DFT results

Calculations on triclinic ordered MgSn$_{0.5}$Si$_{0.25}$Ge$_{0.25}$N$_{2}$ (P1) with optB86b-vdW (remark: doubtful: it includes the strain energy of another functional's geometry) yield a mixing energy relative to Mg$_{2}$SnGeN$_{4}$ and Mg$_{2}$SnSiN$_{4}$ in the Pc structure of -0.412 meV/atom.